Computed values

OH/H-terminated GaN(10-10) (one OH on each top-layer Ga, one H on each top-layer N), surface Ga atom (bonded to 3 N, and to Cl of the adsorbate; 1.7 Å below the adsorbate-free surface's top heavy atom) beside reacted SiMe3Cl (split into C3H10OSi (with OH from the slab, with no bond to the surface) and Cl (on Ga)), areal coverage of 1.01 per square nanometer; r2SCAN ΔSCF on r2SCAN+rVV10 geometries (remark: its lab check passed, but had no case like this; other products may be lower); XPS chemical shift of Ga 2p3/2 from the substrate component: 0.48 eV; Ga 2p3/2 XPS shift due to initial-state effects, measured from the substrate's own peak: 0.27 eV; Ga 2p3/2 final-state shift vs. the substrate line: 0.21 eV
hydroxylated (010) face of beta-Ga2O3 bearing 5.8 terminal and 5.8 bridging OH groups per square nanometer, Ga atom (in C4H10GaO3; bonded to 2 C, and to 2 O of the surface) of the adsorbed product of the step O-GaEt2* + O3 → O-GaEt(CH2CH2-OOOH)* (earlier: GaEt3 binds at O-H and loses Et as C2H6), areal coverage of 0.73 per square nanometer; r2SCAN ΔSCF on r2SCAN+rVV10 geometries (remark: its lab check passed, but had no case like this; the product may have lower forms); XPS chemical shift of Ga 2p3/2 from the substrate component: -0.45 eV; Ga 2p3/2 XPS shift due to initial-state effects, measured from the substrate's own peak: -0.14 eV; Ga 2p3/2 final-state shift vs. the substrate line: -0.31 eV